First-principles data

formula	symmetry	theory	remark	mixing energy relative to Cd₃HgSe₄ and Cd₃HgS₄ in the Pm structure [meV/atom]
monoclinic Cd₃HgSe₂S₂	Pm	DFT (r2SCAN)	doubtful: it includes the strain energy of another functional's geometry	3.419